Computed values

1. AlAsS3 (C2/m): r2SCAN+rVV10 m_h* along b 0.57 m_e, m_h at 15° to the (100) plane normal 1.2 m_e, m_h at 15° to [001] 8.1 m_e
2. Cd2(HF2)(PF6)F2 (P-1): r2SCAN shifted to the HSE06 gap lowest photon energy with direct absorption coefficient α_dir ≥ 1 μm⁻¹ 6.40 eV, theoretical excess of the optical onset over the energy gap 0.09 eV, lowest photon energy with direct absorption coefficient α_dir ≥ 10 μm⁻¹ 7.42 eV, absorption coefficient at 589 nm from direct transitions 0.00 per μm, ideal solar cell efficiency for a 0.5 μm thick absorber with direct absorption only 0.0 %
3. USeBr (P-1): r2SCAN+rVV10 Br 4p-band center vs. VBM (occupied states) -4.68 eV
4. rubidium scandium tin chloride (RbScSnCl6) (P312): r2SCAN+rVV10 number of electrons in occupied 4p states per Rb atom 6.0, Rb 4p-band center vs. VBM (occupied states) -9.52 eV, number of electrons in occupied 3d states per Sc atom 1.5, number of electrons in occupied 5s states per Sn atom 2.0, Sn 5s-band center vs. VBM (occupied states) -4.25 eV, number of electrons in occupied 5p states per Sn atom 1.3
5. Sc3Ni2Rh intermetallic (P4/mmm): DFT (r2SCAN) cell volume per atom 15.9 Å^3/atom
6. sillenite ZnBi12O20: DFT (r2SCAN) N(E_F) 0.52 per eV per atom
7. Pd8Al2Sn intermetallic (C2/m): DFT (r2SCAN) N(E_F) 0.38 per eV per atom
8. YHfNi2Al4 intermetallic (Amm2): DFT (r2SCAN) cell volume per atom 16.3 Å^3/atom
9. La5Ge2Bi2 (Cmce): r2SCAN+rVV10 single-crystal elastic constant C44 24.9 GPa, single-crystal elastic constant C55 29.4 GPa, single-crystal elastic constant C66 1.4 GPa
10. thallium cobalt oxide (TlCo2O4) (P2/m): r2SCAN+U conduction-band density-of-states effective mass 1.1 m_e, effective conduction band density of states (300 K) 2.9e+19 cm⁻³, gap to the next-higher conduction band in the same spin channel 0.15 eV, m_h 0.21 m_e, m_dh* 0.42 m_e, valence band effective density of states N_v at room temperature 6.9e+18 cm⁻³
11. Cs3Ce3ThSe8 (R-3m): r2SCAN+rVV10 m_e* 8.90 m_e
12. Y4IrAu3 intermetallic (P4/mmm): DFT (r2SCAN) 450 nm reflectance 32 %, 550 nm reflectance 37 %, 633 nm reflectance 48 %, 650 nm reflectance 51 %
13. NaCdGaF6 (P-31c): r2SCAN shifted to the HSE06 gap refractive index extrapolated to infinite wavelength 1.46, ε_∞ 2.12, n(589 nm) 1.46, birefringence Δn at long wavelengths 0.012, birefringence at 589 nm 0.012, V_d 82
14. Pd3Pt2Au intermetallic (P4/mmm): DFT (r2SCAN) Re ε_r at 633 nm wavelength -18, imaginary relative permittivity (2nk) at 633 nm 19
15. GaSb4Te7 (P-3m1): r2SCAN+rVV10 mean Bader effective charge Q_B of Ga 0.53 e, mean Bader effective charge Q_B of Sb 0.58 e, mean Bader effective charge Q_B of Te -0.41 e
16. C12H9AuCl3N3 (P-1): r2SCAN+rVV10 number of electrons in occupied 1s states per H atom 0.7, H 1s-band center vs. VBM (occupied states) -6.30 eV, number of electrons in occupied 3p states per Cl atom 5.5, Cl 3p-band center vs. VBM (occupied states) -2.13 eV
17. strontium calcium neptunium oxide (Sr2CaNpO6) (P2_1/c): r2SCAN+U Np magnetic moment 1.05 Bohr magnetons
18. MnSr2AsO6 (I4/m): r2SCAN+U single-crystal elastic constant C11 327 GPa, single-crystal elastic constant C12 69.3 GPa, single-crystal elastic constant C13 111 GPa, single-crystal elastic constant C33 191 GPa, single-crystal elastic constant C44 88.7 GPa, single-crystal elastic constant C66 103 GPa
19. C14H20O8 (C2): r2SCAN+rVV10 effective mass of electrons at an angle of 12° to [101] 7.0 m_e, effective electron mass in the b direction 13 m_e, effective mass of electrons at an angle of 25° to [10−1] 40 m_e
20. sodium thallium manganese bromide (NaTl3Mn2Br9) (P-3m1): r2SCAN+U+rVV10 net magnetization 0.60 μB/atom
21. BaCa2Al intermetallic (P4mm): DFT (r2SCAN) nearest-neighbour Ca–Al distance 3.21 Å, nearest-neighbour Ba–Al distance 3.60 Å, shortest Ca–Ca distance 3.90 Å
22. Ti5Sb3N (P6_3/mcm): DFT (r2SCAN) E_f -0.83 eV per atom
23. C5H5Cl2CuNO (P2_1/c): r2SCAN+rVV10 mean Bader effective charge Q_B of N -0.78 e, mean Bader effective charge Q_B of H 0.14 e, mean Bader effective charge Q_B of Cu 1.07 e, mean Bader effective charge Q_B of C 0.19 e, mean Bader effective charge Q_B of O -0.70 e, mean Bader effective charge Q_B of Cl -0.62 e
24. MgZr2F10 (C2/c): DFT (r2SCAN) conduction-band density-of-states effective mass 7.8 m_e, effective conduction band density of states (300 K) 5.4e+20 cm⁻³, gap to the next-higher conduction band 0.00 eV, m_h 27 m_e, m_dh* 22 m_e, valence band effective density of states N_v at room temperature 2.7e+21 cm⁻³
25. CuBaAsSe3 (P2_1/m): r2SCAN+rVV10 E_f -0.86 eV per atom
26. CdP6N12H4 (Cmce): hybrid DFT (HSE06) theoretical minimum direct band gap 5.64 eV, theoretical energy gap including spin-orbit interaction 5.64 eV
27. La5Pb4 intermetallic (Pnma): DFT (r2SCAN) number of electrons in occupied 5d states per La atom 2.0, E_F-referenced center of mass of the occupied La 5d partial DOS -1.64 eV, number of electrons in occupied 4f states per La atom 0.1, E_F-referenced center of mass of the occupied La 4f partial DOS -1.03 eV, number of electrons in occupied 6s states per Pb atom 1.5, E_F-referenced center of mass of the occupied Pb 6s partial DOS -8.30 eV
28. tin iridium sulfide (Sn3IrS8) (R-3m): r2SCAN+rVV10 interband ε_2 at 0.5 eV 7.2, interband ε_2 at 0.75 eV 2.9, interband ε_2 at 1 eV 3.5, interband ε_2 at 1.25 eV 2.4, interband ε_2 at 1.5 eV 0.77, interband ε_2 at 2 eV 1.9
29. KHC3O2 (P2_1/c): r2SCAN shifted to the HSE06 gap lowest photon energy with direct absorption coefficient α_dir ≥ 1 μm⁻¹ 2.78 eV, theoretical excess of the optical onset over the energy gap 0.03 eV, lowest photon energy with direct absorption coefficient α_dir ≥ 10 μm⁻¹ 2.82 eV, absorption coefficient at 589 nm from direct transitions 0.00 per μm, ideal solar cell efficiency for a 0.5 μm thick absorber with direct absorption only 5.9 %
30. ZrAgZn11 intermetallic (C2/m): DFT (r2SCAN) CIELAB lightness 80, a* value 2, CIE b* -3, C* value in CIELAB color space 4
31. Bi3NF6 (Pbcm): DFT (r2SCAN) mean Bader effective charge Q_B of Bi 2.06 e, mean Bader effective charge Q_B of N -1.46 e, mean Bader effective charge Q_B of F -0.79 e
32. CaZn2Ga2 (I4/mmm): DFT (r2SCAN) E_f -0.41 eV per atom